HSE06 ΔSCF on r2SCAN geometries predicts that a Zn vacancy in ZnSe (zinc monoselenide) (charge -2, atom: Se with 3 Zn at 2.38 Å, 2.3 Å from the defect) (remark: such values missed their lab check, which had only other elements) has a core-level Se 3d binding-energy shift (relative to the perfect crystal) of -1.40 eV.